DFT results

| crystal | symmetry | method | remark | mixing energy relative to InSe and InS in the C2/m structure [meV/atom] |
|---|---|---|---|---|
| In4SSe3 | P1 | HSE06+D3 | doubtful: it relaxed to a cell whose proportions differ from the given one's by over 8% | 2.340 |